Task: estimate the DD-r²SCAN result for the V_O-Y_Hf associate in ordered Hf0.5Zr0.5O2 (Pc, no. 7) (ordered alloy, ground-state structure in each charge state) (remark: its two charges lie on unlike sites or axes; not checked against measurements).
Answer: transition level above valence band (0/-1) 4.77 eV, pressure coefficient of the transition level's height above the valence band (0/-1) 4 meV/GPa and pressure coefficient of the transition level's depth below the conduction band (0/-1) 9 meV/GPa

Task: estimate the r²SCAN result for the H_i-V_As associate in zinc-blende AlAs (charge 0, C2v symmetry, atom: the defect's H, with 2 Al as neighbours) (remark: the cell may be too small; may depend on the cell's size and k-points).
Answer: on-site force constant (stiffest axis, with all other atoms held) 4.42 eV/Å², on-site force constant (middle axis, with all other atoms held) 1.83 eV/Å², on-site force constant (softest axis, with all other atoms held) 1.70 eV/Å² and harmonic zero-point energy with H less that with D 45 meV